1. Hf2N2O [C2/m], (100) surface, 11.1 Å film: optB88-vdW electron affinity χ 3.00 eV